Simulation summary

Compound  Space group  Case  Theory  Remark  Result  experiment
Mo5 Ti3  Cmmm  -  EAM (force field)  -  average volume per atom 16.2 Å³/atom  -
Mn1 Ni1 Pd6 S8  P2/m  -  GGA-PBEsol  -  average volume per atom 16.6 Å³/atom  -
Cu1 In2 S4 Ti1  Amm2  -  MACE-MPA-0 (machine-learned potential)  -  ΔHf -0.57 eV atom⁻¹  -
VMo2NbO8  P2/m  +1% biaxial strain in the (100) plane  r²SCAN  -  lattice parameter along the a axis 4.768 Å; unit-cell parameter b 2.826 Å; length of lattice vector c 9.740 Å; ρ_calc 5.868 g/cm^3; ⟨dNN⟩ 1.962 Å; minimum first-shell distance around O 1.923 Å  -
C6H14O5  C2  pressurized to 3 GPa  rVV10  -  CBM effective mass 3.27 m₀  -
Ir1 V1  Pm-3m  -  r²SCAN  -  net spin moment 0.95 Bohr magnetons per atom  -
La2GaTe  P4/mmm  -  HSE  without LO-TO splitting  highest phonon wavenumber at q = 0 (without LO–TO splitting) 158 cm^-1  -
S3 Se2 Te1 Zr3  P3m1  -0.8% biaxial strain parallel to (0001)  rev-vdW-DF2  -  DOS near EF (about ±0.2 eV) 0.224 states/eV per atom; strain-induced change in total energy 1.414 meV/atom; average in-plane stress (tensile positive) -1.106 GPa  -
CSe2 (carbon diselenide)  Cmce  -  optB88-vdW  -  average volume per atom 28.4 Å³/atom  -
Cu6 Ni1 Rh4 Ru1  P-1  -  HSE12s  -  DOS near EF (about ±0.4 eV) 0.587 states/eV per atom  -
CdSe (cadmium selenide)  P42/mnm  -  HSE  -  calculated lowest direct bandgap 1.666 eV  CdSe (P63mc): band gap = 1.74 eV (300 K)
Fe2 Ir3  C2/m  up-up-down magnetic order  HSEsol  -  DOS near EF (about ±0.4 eV) 0.548 states/eV per atom; degree of spin polarisation around EF -5.48 %; highest spin magnetic moment among all atomic sites 3.437 μB  -
Cu15 Pt1  P-6m2  -  GGA-PBEsol  -  average volume per atom 11.6 Å³/atom  -
F1 O1 P1  P21  ε = +3.6% along [001], all other strain components zero  revM06  -  calculated lowest direct bandgap 7.407 eV  -
Hg2 Mg1 S6 Zn3  P1  -  GGA-PBEsol  -  directional harmonic mean hole mass ⟨1/mh*⟩⁻¹ 0.363 m₀; shear modulus (VRH average) 23.68 GPa; Young's modulus E in the Hill approximation 63.64 GPa; ν_VRH 0.344; longitudinal wave velocity of the polycrystalline aggregate 4.368 km/s  -
C2H4Sb4  P21/c  -2% biaxial strain parallel to (010)  r2SCAN+D3(BJ)  -  calculated band gap 0.00 eV  -